First-principles data

formula; space group; functional; La–Si nearest-neighbor distance [Å]; La–As nearest-neighbor distance [Å]; La–Te nearest-neighbor distance [Å]
monoclinic La6SiAs2Te3; No. 12; r2SCAN+rVV10; 3.03; 3.05; 3.27